At the r2SCAN+rVV10 level, 1L-PdS$_2$ supported on AuIn$_2$(111) shows an unrelaxed work of adhesion of 0.540 J/m^2, an interfacial spacing of 2.441 Å, a contact work function of 4.199 eV and a vacuum level with the sheet relative to that without it of 0.302 eV.
According to r2SCAN+rVV10 with HSE06 band edges, P$\bar{3}$m1 MgCl$_2$(0001) contacted by I4/m Zr$_5$Te$_4$(110) (remark: this method failed a lab check: a barrier's change between two metals on one substrate) has an electron Schottky barrier of 1.26 eV and a hole Schottky barrier of 5.74 eV.